First-principles data

[hybrid DFT (HSE06)] Hf2ZrRu3Co3Al3 [Imm2]: alloy formation enthalpy from the F-43m parent compounds HfRuCoAl and ZrRuCoAl = 0.120 meV/atom